First-principles data

| Crystal | Symmetry | System | Functional | Remark | Result |
|---|---|---|---|---|---|
| Ag₄Zn₈Ga | Pmm2 | - | PBEsol | - | DOS within ~0.4 eV of E_F 0.269 states/eV per atom |
| Fr₂BiF₆ | P3̄m1 | (101̄1) slab, t_film = 7.6 Å | PBEsol | - | work function 6.1 eV |
| Y₂IrNiAl | Imm2 | - | r2SCAN | - | atomic volume 19 Å3/atom |
| TiNbMnRu | P4mm | (110) slab, t_film = 15.0 Å | r2SCAN+rVV10 | - | DOS within ~0.2 eV of E_F 0.501 states/eV per atom |
| FePtPd₂Ni₄ | Pmmm | Pt_Pd× center, supercell size: 32 atoms | PBEsol | - | average outward displacement of the defect's nearest neighbors -0.001 angstrom; maximum displacement of a host atom from its unrelaxed position 0.013 angstrom |
| Ti₃Mo₃Al₂ | R32 | - | optPBE-vdW | - | DOS within ~0.4 eV of E_F 1.111 states/eV per atom |
| MgSnP | R3̄m | (0001) slab, t_film = 9.1 Å | r2SCAN+SOC | - | surface formation energy 0.3 J m-2 |
| Al₄PAsSb₂ | Amm2 | Se_P center, 1/4 substitution | HSE06 | doubtful | cell spin magnetic moment 0.500 μ_B; largest single-site spin moment (m_max) 0.014 μ_B |
| V₅RuGe₂ | P4̄m2 | - | PBEsol | - | DOS within ~0.4 eV of E_F 0.614 states/eV per atom |
| ZrAg₅ | C2/m | Li_Ag center (next to 12 Ag), 1/30 substitution | PBEsol | - | substitutional energy -0.7 eV |
| Ti₄Nb₃Pd | Pmmm | V_Pd× center, 32-atom simulation cell, with respect to the elemental phases | PET-MAD-S 1.6 (machine-learned potential) | - | formation energy 3.0 eV |
| CdHgSTe | I2₁2₁2₁ | V_S× center, supercell size: 32 atoms | HSEsol | - | theoretical maximum gap around the Fermi energy 1.143 eV; theoretical HOMO-LUMO gap 1.143 eV |